DFT results

Compound	Symmetry	Case	Method	Result
MgCr3(SO4)6	R3	-	r2SCAN+U	elastic constant C11 108 GPa; elastic constant C12 19.0 GPa; elastic constant C13 43.9 GPa; elastic constant C33 101 GPa; elastic constant C44 48.4 GPa; elastic constant C14 -8.3 GPa
tetragonal ZnPtYGe2	#119	-	r²SCAN	mean atoms-in-molecules (AIM) basin volume for Y 16.0 Å3; mean atoms-in-molecules (AIM) basin volume for Pt 23.0 Å3; mean atoms-in-molecules (AIM) basin volume for Zn 13.1 Å3; mean atoms-in-molecules (AIM) basin volume for Ge 18.9 Å3
rhombohedral Zn2AgBa	#160	-	r²SCAN	reflectivity at 450 nm 35 %; reflectivity at 550 nm 67 %; reflectivity at 633 nm 71 %; reflectivity at 650 nm 71 %
tetragonal SnNi14Ti	#123	119Sn Mössbauer resonance	r²SCAN	δ_IS (Sn, rel. to CaSnO3 or SnO2) 1.23 mm/s; tin quadrupole splitting Δ -0.21 mm/s; electric field gradient V_zz at Sn 2.51 ×10²¹ V/m²; asymmetry parameter of the electric field gradient at Sn 0.00
monoclinic Ru2La2Si	#15	-	r²SCAN	ΔE_f -0.54 eV per atom
monoclinic C16H16BrNO4	#9	-	r2SCAN+rVV10 shifted to the HSE06 gap	direct absorption onset at α = 1 μm⁻¹ 3.96 eV; theoretical excess of the optical onset over the energy gap 0.04 eV; direct absorption onset at α = 10 μm⁻¹ 3.96 eV; absorption coefficient at 589 nm from direct transitions 0.00 per μm; η_max of an ideal 0.5 μm thick solar cell (direct transitions only) 0.0 %
tetragonal NbZrHf2N	#123	-	r²SCAN	resistivity–mean free path product along the worst axis 12.6 ×10⁻¹⁶ Ω m²
orthorhombic IrNi14Mg	#38	-	r²SCAN	mean atoms-in-molecules (AIM) basin volume for Mg 4.5 Å3; mean atoms-in-molecules (AIM) basin volume for Ni 11.1 Å3; mean atoms-in-molecules (AIM) basin volume for Ir 17.5 Å3
Fe14IrZn	Cmmm	-	r²SCAN	ΔE_f -0.04 eV per atom
Fe2Rh3Pt3	Pmmm	-	r²SCAN	absolute value of the spin moment μ_S at the Fe site (SOC included) 3.46 μB; absolute value of the spin moment μ_S at the Rh site (SOC included) 0.44 μB; absolute value of the spin moment μ_S at the Pt site (SOC included) 0.22 μB; total spin moment M_spin with spin–orbit coupling (SOC) 8.53 μB per formula unit
monoclinic Ag2KPSe3S	#8	-	r2SCAN+rVV10 shifted to the HSE06 gap	theoretical excess of the optical onset over the energy gap 1.18 eV; direct absorption onset at α = 10 μm⁻¹ 3.04 eV; absorption coefficient at 589 nm from direct transitions 0.018 per μm; η_max of an ideal 0.5 μm thick solar cell (direct transitions only) 5.4 %
trigonal Ni2CaF6	#162	-	r2SCAN+U	magnetic moment per atom 0.44 μB/atom
trigonal ScFe2F9	#164	-	r2SCAN+U	Pugh's ratio B/G 2.23; longitudinal wave speed c_L 7.58 km/s; speed of sound (transverse waves) 4.02 km/s; average elastic wave velocity v_m 4.49 km/s; Debye temperature θ_D 542 K; minimum lattice thermal conductivity 1.4 W/mK
monoclinic Co2ZrB2	#11	-	r²SCAN	real part of the dielectric constant at a wavelength of 633 nm 0.74; Im(ε) at 633 nm 24
monoclinic C4H11NO3S	#14	-	r2SCAN+rVV10 shifted to the HSE06 gap	direct absorption onset at α = 1 μm⁻¹ 7.89 eV; theoretical excess of the optical onset over the energy gap 0.38 eV; direct absorption onset at α = 10 μm⁻¹ 8.66 eV; absorption coefficient at 589 nm from direct transitions 0.00 per μm; η_max of an ideal 0.5 μm thick solar cell (direct transitions only) 0.0 %
tetragonal CuNi3Ca2P4	#115	-	r²SCAN	Ca 3d contribution to N(E_F) in states per eV per Ca atom 0.15; Ni 3d contribution to N(E_F) in states per eV per Ni atom 0.47; Cu 3d contribution to N(E_F) in states per eV per Cu atom 0.15; P 3p contribution to N(E_F) in states per eV per P atom 0.28